Formula & Symmetry & Case & Method & Result \\
\hline
rhombohedral Ag$_6$Cd$_3$Sb$_4$Se$_9$S$_3$ & R3 & temperature: 300 & HSE06 & lattice thermal conductivity along the most conductive direction at 300 K from the Boltzmann transport equation with HSE06 0.55 W m-1 K-1; isotopically pure mean κ$_L$ at 300 K (HSE06, BTE) 0.55 W m-1 K-1; four-phonon scattering fraction for heat-carrying phonons at 300 K (BTE, HSE06) 28.5 %; cutoff MFP giving half of the total lattice thermal conductivity at 300 K by the BTE with the HSE06 hybrid functional 50.0 nm; lattice thermal conductivity along the a axis at 300 K from the Boltzmann transport equation with HSE06 0.55 W m-1 K-1; bb component of the lattice thermal conductivity tensor at 300 K (BTE with HSE06 force constants) 0.55 W m-1 K-1 \\
tetragonal SrGa$_6$ & P4/mmm & - & r²SCAN & formation energy per atom -0.05 eV atom⁻¹ \\
Sb2Se3 & P21/m & temperature: 600, bands: hse06, carriers: electrons, doping: 19 & r2SCAN's bands fitted to HSE06's (with spin-orbit coupling) & energy gap E$_g$ of the band structure used, at the HSE06+SOC level 0.58 eV \\
Rb2Cu2TiTe4 & P42/mcm & - & r2SCAN+rVV10 & formation energy per atom -0.83 eV atom⁻¹ \\